Calculated properties

Q: What does r²SCAN give for an O atom (bonded to 4 In; 2.90 Å from the defect) at interstitial H (charge +1; as a hydroxyl; nearest metals In at 2.4 Å, In at 2.4 Å, In at 2.5 Å, In at 2.7 Å and In at 3.5 Å) in amorphous In$_2$O$_3$ (a-In$_2$O$_3$) (remark: not checked against measurements; a learned potential made the glass; the structure isn't a minimum in HSE06; without the cell's charged background, about 0.2 eV higher per unit of positive charge; with the core hole its sign may differ)?
A: The initial-state oxygen 1s core-electron binding energy minus its mean value in the film without defects is 0.19 eV and the initial-state O 1s core-level binding energy shift relative to the same atom in the defect-free structure is 0.11 eV.

Task: estimate the HSE result for substitutional selenium paired with nickel at an interstitial site in Si-I (charge-state-specific ground-state geometry).
Answer: E(0/+) - E$_{VBM}$ 0.76 eV, dε(+1/0)/dP, referenced to the VBM -19 meV/GPa and rate of change with pressure of E$_C$ − E$_T$ for the (+1/0) level 2 meV/GPa

Task: estimate the r2SCAN+rVV10 result for a Cl atom (in Cl4Mo; bonded to Mo, and to Ni of the surface; one of 2 alike) of the adsorbed product of the step MoCl5 → MoCl4* + Cl* on Ni(111) (clean surface) (adsorption density 1.20 nm⁻²) (remark: the product may have lower forms).
Answer: bond length d(Cl-Mo) 2.43 Å, d(Cl–Ni_surf) 2.30 Å and height z (z = 0 at the top heavy atom of the adsorbate-free surface) 2.4 Å

Q: What does r2SCAN+rVV10 give for the etch step (*O)3SiCl + HF(g) → (*O)2SiClF + *OH (HF breaking the Si-O back bond) on α-cristobalite SiO2(101) with 4.9 Cl per nm² (1.63 nm² cell) (remark: not checked against measurements)?
A: The reactant adsorption energy (negative if bound) is -0.29 eV, the energy change on forming the product from the separated reactants is 0.48 eV and the reaction energy from separated reactants to product at the most favorable site found is -0.40 eV.

Task: estimate the G0W0@ωB97X-D3(BJ)//ωB97X-D3(BJ) result for gaseous MoO2Cl(NH2) (name: amidochlorodioxomolybdenum) (remark: not checked against measurements).
Answer: electron binding energy of occupied level 13, numbered downward from the highest with degenerate levels taken together 24.7 eV, electron binding energy of occupied level 14, numbered downward from the highest with degenerate levels taken together 27.5 eV and electron binding energy of occupied level 15, numbered downward from the highest with degenerate levels taken together 28.4 eV

Task: estimate the rev-vdW-DF2 result for an ordered monolayer of the alcohol C18H38O (R-OH → RO* + ½ H2, R = octadecyl) on pristine RuAl(110) (areal density 3.19 nm⁻², 2-molecule supercell) (remark: not checked against measurements; r2SCAN+rVV10's magnetism here may be an artefact).
Answer: reaction energy per molecule relative to the uncoated surface and gas-phase molecules (negative = favorable) -2.48 eV, reaction energy per unit area relative to the uncoated surface and gas-phase molecules (negative = favorable) -7.9 eV/nm² and Φ$_{bare}$ 4.97 eV

Task: estimate the r²SCAN result for a substitutional H on an O site in amorphous indium lanthanum oxide (In/La = 5/1) (charge: 0, H–In bond: 1.87 Å, H–La bond: 2.53 Å, nearest O to H: 2.77 Å) (remark: a learned potential made the glass).
Answer: net atomic charge of H from Bader analysis -0.49 e

Task: estimate the r2SCAN with semicore states result for an O atom (bonded to 3 In and 1 Zn at 2.10 to 2.23 Å) in amorphous multicomponent oxide with In, Ga and Zn cations in a mole ratio of 4:1:1 (quenched sample no. 5, free of defects) (remark: such values missed their lab check; a learned potential made the glass).
Answer: ¹⁷O QCC (C_Q) -2.70 MHz

Q: What does r2SCAN+rVV10 give for a Cl atom (bonded to Nb, and to Al of the surface; one of 3 alike) of intact adsorbed NbCl5 on Al$_2$O$_3$(0001) (α phase, clean surface) (adsorption density 0.73 nm⁻²) (remark: at best metastable, as a reacted form is lower)?
A: The bond length d(Cl-Nb) is 2.54 Å, the d(Cl–Al_surf) is 2.22 Å and the height z (z = 0 at the top heavy atom of the adsorbate-free surface) is 2.4 Å.

Q: What does DLPNO-CCSD(T)/CBS//B3LYP-D4 plus ωB97M-V/SMD solvation give for the aqueous cleavage of the Si-B bond of SiF3-BH3⁻ (a cluster model of boron-doped silicon) by water (associative pathway in pure water, 3 extra explicit H2O) (remark: this method missed its lab check)?
A: The G(reactant complex) − G(separated reactants) at 25 °C is 27.1 kJ mol⁻¹, the G(TS1) − ΣG(isolated reactants) at 25 °C (Si–O bond formation and 2 H transfers) is 135.1 kJ mol⁻¹, the free-energy difference at 25 °C (first intermediate, an adduct, minus separated reactants) is 112.8 kJ mol⁻¹, the Gibbs free energy of the second transition state (H transfer) relative to the separated reactants at 25 °C is 147.4 kJ mol⁻¹, the free energy of intermediate 2 (an adduct) with respect to the isolated reactants at 25 °C is 4.6 kJ mol⁻¹ and the free energy of the third transition state (Si-B bond breaking) with respect to the isolated reactants at 25 °C is 24.4 kJ mol⁻¹.

Task: estimate the RPBE//r2SCAN+rVV10 result for the reaction N2H4(g) → NH2* + NH2* (dissociative adsorption; NH2 goes to the Al atom and NH2 to the N atom) at two bonded surface atoms (bare Al and bare N) on bare AlN(10$\bar{1}$0) (lateral cell area of 1.23 nm²) (remark: r2SCAN+rVV10 missed its lab check on barriers; a lower path may exist; a spin crossing wasn't calculated; one fragment hasn't reached its own site).
Answer: forward reaction barrier from the adsorbed state 1.13 eV and TS energy vs. separated reactants -0.66 eV

Q: What does harmonic transition-state theory on optB88-vdW//rev-vdW-DF2 give for BH$_3$(ads) → BH$_2$(ads) + H(ads) on the Rh(100) surface (remark: the same calculation in rev-vdW-DF2 missed its lab check on barriers)?
A: The log10 of the rate constant of the forward reaction in s⁻¹ at 200 °C is 13.0, the log10 of the rate constant of the forward reaction in s⁻¹ at 300 °C is 13.1, the log10 of the rate constant of the forward reaction in s⁻¹ at 400 °C is 13.1, the 300 °C reverse rate constant per site at unit coverages, log10(k/s⁻¹) is 8.8 and the log10 of the reactive sticking probability at 300 °C is 0.0.